{"compound": "Ag2GaScS4", "space_group": "I-4", "method": "PET-OMAD-S (machine-learned potential)", "formation enthalpy [eV/atom]": -0.8}
{"compound": "Hf3ZrSn2", "space_group": "P-4m2", "method": "PET-OMAD-S (machine-learned potential)", "formation enthalpy [eV/atom]": -0.4}
{"compound": "ZrTaMo2Ge2", "space_group": "P4mm", "method": "DFT (PBEsol)", "formation enthalpy [eV/atom]": -0.4}
{"compound": "Rb2Ag2TiSe4", "space_group": "C222", "method": "DFT (LDA)", "formation enthalpy [eV/atom]": -0.9}
{"compound": "Y6P3TeSe2", "space_group": "C2/m", "method": "vdW-DF3-opt1", "formation enthalpy [eV/atom]": -1.8}
{"compound": "In2Ga2NP2As", "space_group": "Pmm2", "method": "OFR2", "formation enthalpy [eV/atom]": -0.2}
{"compound": "MgScCuP2", "space_group": "P3m1", "method": "hybrid DFT (HSE06)", "remark": "doubtful: it includes the strain energy of another functional's geometry", "formation enthalpy [eV/atom]": -1.0}
{"compound": "Sc2PN", "space_group": "R-3m", "method": "optB88-vdW", "formation enthalpy [eV/atom]": -1.7}
{"compound": "ScMnFe4", "space_group": "F-43m", "method": "DFT (r2SCAN)", "formation enthalpy [eV/atom]": 0.0}
{"compound": "Pd7Li", "space_group": "Fm-3m", "method": "hybrid DFT (HSE06)", "formation enthalpy [eV/atom]": -0.2}
{"compound": "Al5P3As2", "space_group": "I-4m2", "method": "DFT (r2SCAN)", "formation enthalpy [eV/atom]": -0.7}
{"compound": "Zr2InB2", "space_group": "Cmmm", "method": "PET-MAD-S 1.6 (machine-learned potential)", "remark": "doubtful: it relaxed to a cell whose proportions differ from the given one's by over 8%", "formation enthalpy [eV/atom]": -0.8}
{"compound": "Ca2Ge3", "space_group": "C2/m", "method": "DFT (r2SCAN)", "formation enthalpy [eV/atom]": -0.3}
{"compound": "CdHgSe2", "space_group": "Cm", "method": "DFT (r2SCAN)", "formation enthalpy [eV/atom]": -0.5}
{"compound": "Re3S3Se2Te", "space_group": "P3m1", "method": "rVV10", "formation enthalpy [eV/atom]": -0.1}
{"compound": "TiTa2W5", "space_group": "I4/mmm", "method": "DFT (PBEsol)", "formation enthalpy [eV/atom]": -0.1}
{"compound": "LiGaSi2O6", "space_group": "C222", "method": "hybrid DFT (HSE06)", "formation enthalpy [eV/atom]": -2.7}
{"compound": "Li5NbO5", "space_group": "C2/m", "method": "r2SCAN+D3(BJ)-ATM", "formation enthalpy [eV/atom]": -2.5}
{"compound": "CsAcTe2", "space_group": "P63/mmc", "method": "DFT (PBEsol)", "formation enthalpy [eV/atom]": -1.5}
{"compound": "Zn2Al2Se5", "space_group": "P-3m1", "method": "PBEsol+D3(BJ)", "formation enthalpy [eV/atom]": -0.6}
{"compound": "MnFe2Co3Si6", "space_group": "C2/m", "method": "PET-OMat-S (machine-learned potential)", "formation enthalpy [eV/atom]": -0.5}
{"compound": "Sr3Mg2CoO6", "space_group": "C2", "method": "DFT (r2SCAN)", "formation enthalpy [eV/atom]": -2.6}
{"compound": "ZrPd5", "space_group": "Cmmm", "method": "r2SCAN+rVV10", "formation enthalpy [eV/atom]": -0.6}
{"compound": "In2Al2SeTe3", "space_group": "P3m1", "method": "rMS-RPBEl", "remark": "doubtful: it includes the strain energy of another functional's geometry", "formation enthalpy [eV/atom]": -0.4}